crystal  symmetry  case  functional  result
Ta2MnF12  -  sheet  DFT-r2SCAN  lattice constant a 5.149 Å; lattice constant b 5.534 Å; height between the outermost atoms 7.539 Å
Cu2In2Sb  C2/m  Ni substituting for Cu, 1 in 12  PET-OMat-S (machine-learned potential)  substitution energy -0.3 eV
Pd6PtCr  P4/mmm, no. 123  gold at the platinum position, 1 in 4  DFT-HSE06  density of states within about 0.4 eV of the Fermi level 0.708 states/eV per atom; spin polarisation near the Fermi level 57.66 %; largest spin moment on one atom 3.721 μB
zinc-blende BePo(110)  -  6.2 Å film  DFT-HSE06  surface energy 0.4 J/m2